First-principles data

Task: estimate the DFT (LDA) result for AlB2-type zirconium diboride [No. 191] (+2.25% shear strain between [11-20] and [1-100]).
Answer: calculated bandgap energy 0.0 eV

Task: estimate the hybrid DFT (HSE06) result for CsBiN [C2/m] (+1% biaxial strain in the (010) plane) (remark: doubtful: it relaxed to a cell whose proportions differ from the given one's by over 8%).
Answer: calculated bandgap energy 0.0 eV

Q: What does hybrid DFT (HSE06) give for PbZrO3 (PZO) [No. 74]?
A: The calculated bandgap energy is 3.2 eV.

Q: What does HSE12 give for RbKCd2Sb2 [No. 164]?
A: The calculated bandgap energy is 1.0 eV.

Q: What does AM05 give for Sr2LaBiO6 [No. 148] (on the lattice of Ca2LaBiO6)?
A: The calculated bandgap energy is 1.9 eV.

Task: estimate the r²SCAN+rVV10 result for Sr3In [No. 123].
Answer: calculated bandgap energy 0.0 eV

Q: What does DFT (LDA) give for Hf2Pd2LiAg [No. 38]?
A: The calculated bandgap energy is 0.0 eV.

Q: What does hybrid DFT (HSE06) give for TiHf3Mo2C3 [No. 156]?
A: The calculated bandgap energy is 0.0 eV.